Calculated properties

Calculations on polar orthorhombic (Pca21) Hf0.5Zr0.5O2 with Ba on 3.12% of the cation sites and compensating vacancies on 1.56% of the O sites (clamped to the polar phase's (001) plane at -2% biaxial strain, in its own lowest orientation, one quasi-random Zr16Hf15BaO63 cell) with HSE06 on r2SCAN+rVV10 geometries (remark: not checked against measurements) yield a ΔE_HOMO relative to the polar Pca2_1 film, aligned at the anions of -0.07 eV and an E_CBM − E_CBM(polar Pca21 film), aligned at the anions of -0.10 eV.
Calculations on P42/nmc-phase HfO₂ (tetragonal) (polar-phase (101) in-plane lattice, ε∥ = +3%, this phase in its lowest-energy epitaxial orientation) with HSE06 on r2SCAN+rVV10 geometries (remark: not checked against measurements; the tetragonal cell is distorted, and is tetragonal only on average) yield a ΔE_HOMO relative to the polar Pca2_1 film, aligned at the anions of -0.24 eV and an E_CBM − E_CBM(polar Pca21 film), aligned at the anions of 0.24 eV.
With HSE06 on r2SCAN+rVV10 geometries, we obtain for ZrO₂ (Pca2₁) (polar-phase (101) in-plane lattice, ε∥ = +3%, this phase in its lowest-energy epitaxial orientation) (remark: not checked against measurements) a ΔE_HOMO relative to the polar Pca2_1 film, aligned at the anions of 0.00 eV and an E_CBM − E_CBM(polar Pca21 film), aligned at the anions of 0.00 eV.
With HSE06 on r2SCAN+rVV10 geometries, we obtain for Sr-substituted polar orthorhombic Hf₀.₅Zr₀.₅O₂ with Sr on 3.12% of cation sites and 1.56% of the O sites vacant to compensate it (epitaxially strained to the (111) plane of the polar phase at 0% biaxial strain, in its own lowest-energy orientation, single Zr₁₆Hf₁₅SrO₆₃ SQS) (remark: not checked against measurements) a ΔE_HOMO relative to the polar Pca2_1 film, aligned at the anions of 0.00 eV and an E_CBM − E_CBM(polar Pca21 film), aligned at the anions of 0.00 eV.